Simulation summary

When cesium strontium bromide (CsSrBr<sub>3</sub>) (space group No. 62) (-2.25% uniaxial strain along [010], other dimensions held) is calculated with PBEsol, the mean nearest-neighbour (NN) spacing is 3.089 Å, the min. Br–1NN distance is 2.952 Å and the longest Br bond length in the first coordination shell is 3.009 Å.
We ran PBEsol on CrB2 (space group P6/mmm) (on the lattice of MoB2) and found that its mean nearest-neighbour (NN) spacing is 1.958 Å and its average distance from the Cr site to its 12 nearest neighbors is 2.392 Å.
We ran r2SCAN on tin(IV) oxide (SnO<sub>2</sub>) (space group No. 180) (on the lattice of TiO2) and found that its mean nearest-neighbour (NN) spacing is 1.895 Å and its average distance from the Sn site to its 4 nearest neighbors is 1.895 Å.
We ran PBE on cubic lanthanum aluminium oxide (+2% biaxial strain in the (001) plane, other dimensions held) and found that its mean nearest-neighbour (NN) spacing is 2.085 Å, its min. Al–1NN distance is 1.906 Å and its longest Al bond length in the first coordination shell is 1.944 Å.
We ran r2SCAN on CsRbSr2Cl6 (space group Amm2) (+1% biaxial strain in the (001) plane, other dimensions held) and found that its mean nearest-neighbour (NN) spacing is 3.000 Å, its min. Sr–1NN distance is 2.872 Å and its longest Sr bond length in the first coordination shell is 2.935 Å.
We ran PBE on HfNbTi<sub>2</sub>O<sub>8</sub> (space group No. 6) (+1.2% shear strain between [100] and [010]) and found that its mean nearest-neighbour (NN) spacing is 1.995 Å, its min. Nb–1NN distance is 1.958 Å and its longest Nb bond length in the first coordination shell is 2.062 Å.
When HfMoCo2Si2 (space group Pmc21) (+1.5% biaxial strain in the (001) plane, other dimensions held) is calculated with PBE, the mean nearest-neighbour (NN) spacing is 2.411 Å, the min. Si–1NN distance is 2.269 Å and the longest Si bond length in the first coordination shell is 2.745 Å.
We ran LDA on ordered PbZr<sub>0.5</sub>Hf<sub>0.5</sub>O<sub>3</sub> (space group No. 123) (on the lattice of Pb2ZrTiO6) and found that its mean nearest-neighbour (NN) spacing is 2.164 Å and its average distance from the Hf site to its 6 nearest neighbors is 2.001 Å.
We ran rev-vdW-DF2 on hexagonal NbWTe4 (space group P-6m2, no. 187) (+2% uniaxial deformation along [1-100], cell otherwise fixed) and found that its mean nearest-neighbour (NN) spacing is 2.774 Å, its min. Te–1NN distance is 2.751 Å and its longest Te bond length in the first coordination shell is 2.808 Å.
We ran PBEsol on lanthanum yttriate (LaYO<sub>3</sub>) (space group No. 156) (on the lattice of LaScO3) and found that its mean nearest-neighbour (NN) spacing is 2.264 Å and its average distance from the Y site to its 4 nearest neighbors is 2.177 Å.
We ran PBE on InGaO3 (space group R3c) (on the lattice of InAlO3) and found that its mean nearest-neighbour (NN) spacing is 1.951 Å and its average distance from the Ga site to its 6 nearest neighbors is 1.982 Å.
We ran r2SCAN on cubic SrHfO3 (space group Pm-3m) (remark: doubtful) and found that its mean nearest-neighbour (NN) spacing is 2.223 Å and its average distance from the Hf site to its 6 nearest neighbors is 2.053 Å.
We ran PBE+D3(BJ) on 3R-MoS2 (space group R3m) (+2.4% uniaxial strain along [11-20], other dimensions held) and found that its mean nearest-neighbour (NN) spacing is 2.398 Å, its min. S–1NN distance is 2.397 Å and its longest S bond length in the first coordination shell is 2.414 Å.
When BiSb2Se3 (space group P3m1) (on the lattice of BiSb2Te3) is calculated with PBE+D3(BJ), the mean nearest-neighbour (NN) spacing is 2.930 Å and the d<sub>avg</sub> (Se site to first-shell neighbours) is 3.074 Å.
When ordered Ba<sub>0.5</sub>Sr<sub>0.5</sub>Hf<sub>0.5</sub>Ti<sub>0.5</sub>O<sub>3</sub> (space group No. 129) (on the lattice of BaSrHfZrO6) is calculated with PBEsol, the mean nearest-neighbour (NN) spacing is 2.198 Å and the average distance from the Ti site to its 6 nearest neighbors is 2.040 Å.
We ran r2SCAN+D3(BJ) on ordered In<sub>0.75</sub>Ga<sub>0.25</sub>S (space group No. 6) (on the lattice of In3GaSe4) and found that its mean nearest-neighbour (NN) spacing is 2.489 Å and its average distance from the S site to its 3 nearest neighbors is 2.523 Å.
We ran PBE on Ni3Cu3Sn2 (space group Pmm2) (+3.6% uniaxial strain along [001], other dimensions held) and found that its mean nearest-neighbour (NN) spacing is 2.640 Å, its min. Ni–1NN distance is 2.597 Å and its longest Ni bond length in the first coordination shell is 2.952 Å.
When WTiO<sub>4</sub> (space group No. 65) (+2% biaxial strain in the (010) plane, other dimensions held) is calculated with PBE, the mean nearest-neighbour (NN) spacing is 2.019 Å, the min. O–1NN distance is 2.003 Å and the longest O bond length in the first coordination shell is 2.040 Å.
We ran PBE+D3(BJ) on GeSSe (space group P3m1) (on the lattice of SnSSe) and found that its mean nearest-neighbour (NN) spacing is 2.564 Å and its average distance from the Ge site to its 6 nearest neighbors is 2.577 Å.
When HfZrCN (space group No. 160) (-3.6% biaxial strain in the (10-10) plane, other dimensions held) is calculated with PBEsol, the mean nearest-neighbour (NN) spacing is 2.216 Å, the min. N–1NN distance is 2.208 Å and the longest N bond length in the first coordination shell is 2.287 Å.
We ran PBE on Sr2HfTiO6 (space group Amm2) (+1.5% shear strain between [001] and [100]) and found that its mean nearest-neighbour (NN) spacing is 2.087 Å, its min. Hf–1NN distance is 2.026 Å and its longest Hf bond length in the first coordination shell is 2.092 Å.
We ran PBE on cubic rubidium hexaiodostannate(IV) (+2.4% biaxial strain in the (001) plane, other dimensions held) and found that its mean nearest-neighbour (NN) spacing is 3.208 Å, its min. I–1NN distance is 2.904 Å and its longest I bond length in the first coordination shell is 2.915 Å.
We ran PBEsol on HfCr<sub>2</sub>N<sub>3</sub> (space group No. 139) (on the lattice of HfTi2N3) and found that its mean nearest-neighbour (NN) spacing is 2.066 Å and its average distance from the Cr site to its 6 nearest neighbors is 2.151 Å.
We ran PBE on TiVSiGe (space group No. 25) (+3.6% biaxial strain in the (001) plane, other dimensions held) and found that its mean nearest-neighbour (NN) spacing is 2.663 Å, its min. Ge–1NN distance is 2.653 Å and its longest Ge bond length in the first coordination shell is 2.891 Å.